Calculated properties

Within binary-encounter-Bethe (BEB) theory on Hartree-Fock orbitals with an ωB97M-V threshold, gaseous TaCl4(OiPr) (name: tetrachloro(isopropoxo)tantalum) (remark: not checked against measurements; Hartree-Fock's electronic state may differ from DFT's) is found to have a total electron-impact ionization cross section at 12 eV of 0.151 Å², a total electron-impact ionization cross section at 15 eV of 1.92 Å², a total electron-impact ionization cross section at 20 eV of 7.47 Å², a total electron-impact ionization cross section at 30 eV of 15.5 Å², a total electron-impact ionization cross section at 50 eV of 22.4 Å² and a total electron-impact ionization cross section at 70 eV of 24.0 Å².
A C atom (in C2H5O; bonded to 2 H, O and C) of reacted MeCHO (turned into C2H5O (with H from the slab, on Ru)) on H_fcc/Ru(0001) at θ_H = 1 (areal coverage of 0.99 per square nanometer) was studied in r2SCAN ΔSCF on r2SCAN+rVV10 geometries (remark: not checked against measurements; other products may be lower), where its core-level C 1s binding-energy shift (relative to C bonded to H, O and C in gaseous MeCHO, after adding the adsorbate-free surface's work function) equals -3.00 eV, its initial-state part of the C 1s shift (relative to C bonded to H, O and C in gaseous MeCHO, after adding the adsorbate-free surface's work function) equals -0.12 eV and its final-state (screening) part of the C 1s shift (relative to C bonded to H, O and C in gaseous MeCHO, after adding the adsorbate-free surface's work function) equals -2.88 eV.
Within DFT-PBEsol, randomly distributed substitutional Ti on Ta sites in Ta2N in P-3m1, trigonal (c = 12.1/100 per lattice site, or 18% relative to Ta sites only) is found to have a shortest distance from Ti to the nearest Ti of 2.92 Å, a shortest distance from Ti to the nearest N of 2.08 Å, a shortest distance from Ti to the nearest Ta of 2.94 Å, a shortest distance from N to the nearest N of 2.97 Å, a shortest distance from N to the nearest Ta of 2.13 Å and a shortest distance from Ta to the nearest Ta of 2.90 Å.
The reaction [C4H4N]* + HfCp(NMe2)3 → NMe2* + [C4H4N]Hf(C5H5)(NMe2)2* (HfCp(NMe2)3 = (cyclopentadienyl)tris(dimethylamido)hafnium) at a full inhibitor layer of pyrrole (bound by pyrrole → C4H4N* + ½ H2; 4.0 per nm²), less one molecule per cell, on pristine Cu(111) (surface cell area 1.48 nm²) was studied in optB88-vdW//r2SCAN+rVV10 (remark: not checked against measurements; from a constrained structure, not a true saddle), where its transition-state energy (relative to the separated reactants) equals -0.44 eV and its activation barrier (from the adsorbed state) equals 0.86 eV.
The reaction Ti-O + NH3 → Ti-NH2 + H-O of one molecule with one Ti-O bond in TiO2 in non-crystalline form (pre-reaction complex at one 1.92 Å bond chosen for its low TS energy, attacked Ti coordinated by 5 O, leaving O by 3 Ti at 105° and 114° to that bond) was studied in r2SCAN+rVV10 (remark: a learned potential made the glass; other bonds change too), where its Bader charge of the attacked Ti equals 2.28 e, its Bader charge of the leaving O equals -1.20 e, its Bader charge of the molecule's N equals -1.29 e and its Bader charge of the transferred H equals 0.49 e.
Within DFT-r2SCAN, interstitial H next to interstitial O in HfZrO4 in Pc (polar orthorhombic phase, Hf and Zr in alternate (001) planes, charge +1, on the O site with 2 Zr at 2.04 to 2.16 Å and 1 Hf at 2.13 Å) (remark: such values missed their lab check) is found to have an initial-state O 1s binding-energy shift from the perfect crystal (one atom 0.9 Å from the defect's centre) of 1.83 eV, an initial-state O 1s binding-energy shift from the perfect crystal (one atom 1.6 Å from the defect's centre) of 2.38 eV, an initial-state O 1s binding-energy shift from the perfect crystal (one atom 2.1 Å from the defect's centre) of 0.16 eV, an initial-state O 1s binding-energy shift from the perfect crystal (one atom 2.7 Å from the defect's centre) of 0.42 eV, an initial-state O 1s binding-energy shift from the perfect crystal (one atom 2.8 Å from the defect's centre) of 0.15 eV and an initial-state O 1s binding-energy shift from the perfect crystal (one atom 2.9 Å from the defect's centre) of 2.43 eV.
Within DD-r2SCAN, a missing indium atom in c-In2O3 (In site, CN = 6 (O), d_avg = 2.19 Å, M = 3 μB (q = +2), 2 μB (q = +1)) (remark: the same atoms are lower as another defect; the spin is unsure; the host also self-traps holes; such values missed their lab check) is found to have a vertical emission energy if radiative (hole capture at charge +1) of 0.08 eV and a vertical photoionization energy (hole release from charge +2) of 2.31 eV.
Within transition-state theory on r2SCAN+rVV10, the reaction Si-CH3 + H2O → Si-OH + CH4 of one molecule with one Si-CH3 bond in methylated silica glass (SiCOH) with three Si atoms per methyl group (simulation cell Si30C10O55H30) (one bond selected for low ETS, r = 1.83 Å, θ(Si–C–X) = 110°/111°/112°, nearest neighbors of attacked Si: 3 O and 1 C, of leaving C: 3 H and 1 Si) (remark: not checked against measurements; the glass is a bond-switching model; may be several orders of magnitude too high; no tunnelling or back reaction) is found to have a log10 of the rate constant in s⁻¹ (once the molecule is beside the bond, 25 °C) of -9.3 and a log10 of the rate per bond in s⁻¹ (in equilibrium with the gas at 1 bar, 25 °C) of -18.3.
Interstitial H next to interstitial H in HfO2 in Pca21 (in its lowest form at each charge) was studied in DFT-r2SCAN (remark: the pair may not be bound; not checked against measurements), where its transition level above valence band (+2/0) equals 2.97 eV, its pressure coefficient of the transition level's height above the valence band (+2/0) equals 5 meV/GPa and its pressure coefficient of the transition level's depth below the conduction band (+2/0) equals 6 meV/GPa.
Within transition-state theory on ωB97M(2)//PBE0-D3(BJ), the gas-phase reaction Sn(tBu)Cl3 → SnHCl3 + Me2C=CH2 (remark: not checked against measurements) is found to have a log10 of the high-pressure rate constant in s⁻¹ (200 °C) of -22.5, a log10 of the high-pressure rate constant in s⁻¹ (300 °C) of -16.2 and a log10 of the high-pressure rate constant in s⁻¹ (400 °C) of -11.8.
HfO2 (Pca2₁) doped with Ce at 12.5% of the cation sublattice ((111) film, in-plane biaxial strain 0%, a single quasi-random Hf28Ce4O64 configuration) was studied in r2SCAN+rVV10, where its effective coordination number of Ce equals 6.7, its mean bond length of Ce equals 2.268 Å, its effective coordination number of Hf equals 6.8, its mean bond length of Hf equals 2.136 Å, its effective coordination number of O equals 3.4 and its mean bond length of O equals 2.147 Å.
The reaction Si-C + H2 → Si-H + H-C of one molecule with one Si-C bond in amorphous SiBCN with 8% H (modelled as Si28B24N54C8H10) (at one 1.96 Å bond picked as typical, with the attacked Si bonded to 3 N and 1 C, and the leaving C to 1 B and 3 Si at angles of 80°, 108° and 134° to the bond) was studied in rev-vdW-DF2 on r2SCAN+rVV10 geometries (remark: not checked against measurements; the glass is a bond-switching model; this glass's gap and easiest reactions may be those of defects), where its energy of the molecule beside the bond before it reacts (relative to the free gas and the empty glass) equals 2.52 eV.